Task: estimate the r²SCAN, against HSE06's band edges result for a magnesium dopant on a germanium site (MgGe) in tetragonal Be2SnGeAs4 (#82).
Answer: acceptor ionization energy 0.07 eV and deepest defect energy level (above the VBM or below the CBM, whichever is closer) 0.28 eV

Task: estimate the r²SCAN, against HSE06's band edges result for a magnesium dopant on an aluminum site (MgAl) in aluminum nitride.
Answer: acceptor ionization energy 1.00 eV and deepest defect energy level (above the VBM or below the CBM, whichever is closer) 1.00 eV

Task: estimate the r²SCAN, against HSE06's band edges result for a lithium dopant on a magnesium site (LiMg) in monoclinic MgZn2Se3 (#9).
Answer: acceptor ionization energy 0.42 eV and deepest defect energy level (above the VBM or below the CBM, whichever is closer) 0.42 eV

Task: estimate the r²SCAN+rVV10, against HSE06's band edges result for oxygen at an interstitial site (O_i) in monoclinic Ag2In2Te3Se (#5).
Answer: acceptor ionization energy 0.92 eV and deepest defect energy level (above the VBM or below the CBM, whichever is closer) 0.03 eV

Q: What does r²SCAN, against HSE06's band edges give for a cadmium dopant on a gallium site (CdGa) in tetragonal Ga3AlP4 (#121)?
A: The acceptor ionization energy is 0.22 eV and the deepest defect energy level (above the VBM or below the CBM, whichever is closer) is 0.22 eV.

Task: estimate the r²SCAN+rVV10, against HSE06's band edges result for a copper dopant on a zinc site (CuZn) in trigonal Zn5Te4Se (#156).
Answer: acceptor ionization energy 0.63 eV and deepest defect energy level (above the VBM or below the CBM, whichever is closer) 0.63 eV

Task: estimate the r²SCAN, against HSE06's band edges result for a lanthanum dopant on a zirconium site (LaZr) in orthorhombic ZrSnO4 (#65).
Answer: acceptor ionization energy 0.68 eV and deepest defect energy level (above the VBM or below the CBM, whichever is closer) 0.68 eV

Q: What does r²SCAN, against HSE06's band edges give for Au on Mg's site in MgBeSe2 (I-42d)?
A: The acceptor ionization energy is 1.63 eV and the deepest defect energy level (above the VBM or below the CBM, whichever is closer) is 1.63 eV.